Simulation summary

Task: estimate the LDA result for BaCaZn (I4mm) (remark: without LO-TO splitting).
Answer: highest phonon wavenumber at q = 0 (without LO–TO splitting) 161 cm⁻¹